DFT results

rhombohedral Bi<sub>2</sub>Te<sub>3</sub>, [1-100] axis strained uniaxially by -3.6% by HSE06+D3 -> lowest optical phonon at the zone centre (negative if imaginary) 37.96 cm⁻¹
Ca<sub>2</sub>SbBr (P4/mmm) by r2SCAN -> lowest optical phonon at the zone centre (negative if imaginary) 59.92 cm⁻¹
Nb<sub>2</sub>Ni<sub>4</sub>Al<sub>3</sub>Ge<sub>3</sub> (I4/mmm), at p = 20 GPa by r2SCAN -> lowest optical phonon at the zone centre (negative if imaginary) 113.7 cm⁻¹
VPt (P4/mmm), [001] axis strained uniaxially by -2% by MEAM (force field) -> lowest optical phonon at the zone centre (negative if imaginary) 314.3 cm⁻¹
Ti<sub>4</sub>BO (P2/m) by r2SCAN -> lowest optical phonon at the zone centre (negative if imaginary) 192.7 cm⁻¹
delta-AuSn by PBEsol -> lowest optical phonon at the zone centre (negative if imaginary) 53.33 cm⁻¹
chalcopyrite ZnGeAs<sub>2</sub>, (001) in-plane biaxial strain of +2.4% by PET-OMAD-S (machine-learned potential) -> lowest optical phonon at the zone centre (negative if imaginary) 72.08 cm⁻¹
Pt<sub>3</sub>Al (Pm-3m), (001) in-plane biaxial strain of -2.4% by HSE06 -> lowest optical phonon at the zone centre (negative if imaginary) 107.6 cm⁻¹
PbSn (R-3m) by LDA -> lowest optical phonon at the zone centre (negative if imaginary) 22.66 cm⁻¹
In<sub>2</sub>GaPSb<sub>2</sub> (P-4m2), cell parameters taken from In<sub>2</sub>GaAsSb<sub>2</sub> by r2SCAN -> lowest optical phonon at the zone centre (negative if imaginary) 36.32 cm⁻¹
CuAsS (P-3m1), (10-10) in-plane biaxial strain of -1.6% by r2SCAN -> lowest optical phonon at the zone centre (negative if imaginary) 54.39 cm⁻¹
La<sub>3</sub>SbBiAs (C2/c) by PET-MAD-S 1.6 (machine-learned potential) -> lowest optical phonon at the zone centre (negative if imaginary) 63.05 cm⁻¹
LiIrTe<sub>2</sub> (P-3m1) by PBEsol -> lowest optical phonon at the zone centre (negative if imaginary) 148.5 cm⁻¹
Cd<sub>2</sub>Zn<sub>4</sub>SeS<sub>5</sub> (P1), [001] axis strained by +3%, remaining dimensions unchanged by PBEsol -> lowest optical phonon at the zone centre (negative if imaginary) 52.39 cm⁻¹, mean electronic relative permittivity 6.495, long-wavelength refractive index (mean over directions) 2.549
SrZn<sub>2</sub>InSi (I4mm) by PBEsol -> lowest optical phonon at the zone centre (negative if imaginary) 56.51 cm⁻¹, resistivity from phonons at 300 K (in the basal plane) 13.56 μΩ cm, resistivity from phonons at 300 K (along c) 39.61 μΩ cm, electron-phonon coupling constant λ 0.290, electrons' mean free path at 300 K 13.56 nm
RbGaSbH (P3m1) by r²SCAN+D3(BJ) -> lowest optical phonon at the zone centre (negative if imaginary) 77.14 cm⁻¹